{"compound": "Mg4LaCa", "space_group": "Immm, no. 71", "method": "PBEsol", "elastic-constant Debye temperature TD [K]": 261.9}
{"compound": "InAl2GaAs2Sb2", "space_group": "Pm", "system": "+1.5% biaxial strain in the (010) plane", "method": "r²SCAN", "atomic volume [Å³/atom]": 28}